When carbon on the phosphorus site in strontium gallium phosphide (Sr3Ga2P4) (space group #15) (8f site, fractional coordinates 0.16, 0.08, 0.58) is calculated with r2SCAN with HSE06 band edges, the zero phonon line (electron capture at charge 0) is 1.49 eV, the relaxation energy (electron capture at charge 0) is 0.37 eV, the mean phonon energy (electron capture at charge 0) is 28 meV, the lower bound on the Huang Rhys factor (electron capture at charge 0) is 13.6, the classical barrier to nonradiative capture (electron capture at charge 0) is 0.83 eV and the emission peak if radiative (electron capture at charge 0) is 1.12 eV.
We ran r2SCAN with HSE06 band edges on aluminum on the hafnium site in Hf3GeO8 (space group #121) (Wyckoff position 4d (0, 0.5, 0.25)) and found that its zero phonon line (electron capture at charge 0) is 5.48 eV, its relaxation energy (electron capture at charge 0) is 1.26 eV, its mean phonon energy (electron capture at charge 0) is 49 meV, its lower bound on the Huang Rhys factor (electron capture at charge 0) is 25.5, its classical barrier to nonradiative capture (electron capture at charge 0) is 3.56 eV and its emission peak if radiative (electron capture at charge 0) is 4.23 eV.
When europium on the cadmium site in ordered CdSe0.75S0.25 (space group #31) (4b (0.24, 0.67, 0.0)) is calculated with r2SCAN+rVV10 with HSE06 band edges, the zero phonon line (electron capture at charge +1) is 1.06 eV, the relaxation energy (electron capture at charge +1) is 0.14 eV, the emission peak if radiative (electron capture at charge +1) is 0.92 eV and the emission width at 300 K (electron capture at charge +1) is 0.20 eV.
When F on O's site in BaV2TeO8 (space group P21/c) (site 4e at 0.37 0.54 0.95) is calculated with r2SCAN with HSE06 band edges, the zero phonon line (hole capture at charge 0) is 2.27 eV, the relaxation energy (hole capture at charge 0) is 1.19 eV, the mean phonon energy (hole capture at charge 0) is 67 meV, the classical barrier to nonradiative capture (hole capture at charge 0) is 0.24 eV, the emission peak if radiative (hole capture at charge 0) is 1.08 eV and the emission width at 300 K (hole capture at charge 0) is 0.72 eV.
When a vacancy on the oxygen sublattice in SnS2O6 (space group #14) (Wyckoff position 4e at (0.27, 0.16, 0.21)) is calculated with r2SCAN with HSE06 band edges, the zero phonon line (electron capture at charge +1) is 2.59 eV, the relaxation energy (electron capture at charge +1) is 1.32 eV, the mean phonon energy (electron capture at charge +1) is 62 meV, the classical barrier to nonradiative capture (electron capture at charge +1) is 0.30 eV, the emission peak if radiative (electron capture at charge +1) is 1.26 eV and the emission width at 300 K (electron capture at charge +1) is 0.74 eV.
We ran r2SCAN with HSE06 band edges on an oxygen self-interstitial in indium tin oxide (In4Sn3O12) (space group #1) and found that its zero phonon line (electron capture at charge +1) is 1.68 eV, its relaxation energy (electron capture at charge +1) is 1.14 eV, its mean phonon energy (electron capture at charge +1) is 75 meV, its lower bound on the Huang Rhys factor (electron capture at charge +1) is 15.3 and its classical barrier to nonradiative capture (electron capture at charge +1) is 0.07 eV.
We ran r2SCAN with HSE06 band edges on Ga on Cu's site in CuGaOS (space group P21/c) (remark: further charges may be stable) and found that its zero phonon line (hole capture at charge +1) is 0.84 eV, its relaxation energy (hole capture at charge +1) is 0.45 eV, its mean phonon energy (hole capture at charge +1) is 29 meV, its lower bound on the Huang Rhys factor (hole capture at charge +1) is 15.4, its classical barrier to nonradiative capture (hole capture at charge +1) is 0.08 eV and its emission peak if radiative (hole capture at charge +1) is 0.39 eV.
We ran r2SCAN with HSE06 band edges on copper on the magnesium site in thortveitite-type Mg2P2O7 and found that its zero phonon line (hole capture at charge -1) is 4.08 eV, its relaxation energy (hole capture at charge -1) is 1.24 eV, its mean phonon energy (hole capture at charge -1) is 77 meV, its lower bound on the Huang Rhys factor (hole capture at charge -1) is 16.0, its classical barrier to nonradiative capture (hole capture at charge -1) is 1.63 eV and its emission peak if radiative (hole capture at charge -1) is 2.84 eV.